Computed values

PBE+U predicts that LaFeGa2O6 [I-42m] has a max. atomic spin moment m_s of 4.145 μB. vdW-DF2 gives orthorhombic FeAlF5 [Immm] (+1.5% uniaxial strain along [010]) a max. atomic spin moment m_s of 3.697 μB, a strain energy E_s of 1.071 meV/atom and an axial stress under uniaxial loading (tensile positive) of 1.738 GPa.